Computed values

Within LDA, Sc3NiZn2 [P-3m1] is found to have a density of states within about 0.2 eV of the Fermi level of 0.727 states/eV per atom.

In3GaP4 [R-3m] (under 1.5 GPa) was studied in PBEsol (remark: doubtful), where its density of states within about 0.2 eV of the Fermi level equals 0.468 states/eV per atom.

LaYNi2Ge4 [Amm2] (+1.5% biaxial strain in (001), no Poisson relaxation) was studied in BLYP, where its density of states within about 0.2 eV of the Fermi level equals 0.466 states/eV per atom.

half-Heusler MgCuSb [F-43m] was studied in LAK, where its density of states within about 0.2 eV of the Fermi level equals 0.123 states/eV per atom.

KFeO3 [Pm-3m] (same cell size and shape as KOsO3) was studied in r2SCAN+SOC, where its density of states within about 0.2 eV of the Fermi level equals 0.342 states/eV per atom, its largest spin moment on one atom equals 3.091 μB and its largest orbital moment on one atom, in size equals 0.010 μB.

Within PBEsol, ScPt5In2 [I4/mmm] (+1.5% biaxial strain in (001), no Poisson relaxation) is found to have a density of states within about 0.2 eV of the Fermi level of 0.287 states/eV per atom, an energy relative to the unstrained cell of 8.887 meV/atom and a mean in-plane stress, positive in tension of 5.664 GPa.

Within HSE06, Ca5Au4Mg [P4/mmm] (uniaxially strained by -1.2% along [001]) is found to have a density of states within about 0.2 eV of the Fermi level of 0.463 states/eV per atom.

C40 VSi2 [P6222] (+1% uniaxial strain along [0001]) was studied in r2SCAN, where its density of states within about 0.2 eV of the Fermi level equals 0.564 states/eV per atom, its energy relative to the unstrained cell equals 1.791 meV/atom and its uniaxial stress, positive in tension equals 4.366 GPa.